compound, symmetry, method, result
Cu2ZnGa, Pmmn, r2SCAN meta-GGA, colour CIELAB (L*) 79; colour CIELAB (a*) -5; colour CIELAB (b*) -7; colour CIELAB (C*) 9
NiRh3Pt12, P4/mmm, r2SCAN meta-GGA, formation energy -0.04 eV/atom
MgAg6Al5, Cmmm, r2SCAN meta-GGA, elastic constant (C11) 139 GPa; elastic constant (C12) 70.1 GPa; elastic constant (C13) 84.6 GPa; elastic constant (C22) 138 GPa; elastic constant (C23) 84.0 GPa; elastic constant (C33) 101 GPa
KMnTe2, I-4m2, r2SCAN+rVV10, "sizes of spin moments (with spin-orbit coupling, Mn) 4.13 μB; net spin moment (with spin-orbit coupling) 4.04 μB per formula unit"